amorphous InGaZnO4, O atom (bonded to 2 In and 1 Zn; to 2 In and 2 Zn without the defect; 2.70 Å from the defect) at interstitial H (charge +1; as a hydroxyl; nearest metals Zn at 2.5 Å, In at 2.6 Å, Ga at 3.0 Å, In at 3.0 Å and In at 3.2 Å) by LAK on r²SCAN geometries (remark: such values missed their lab check; a learned potential made the glass; includes a lasting rearrangement of the glass) => C_Q(¹⁷O) 3.79 MHz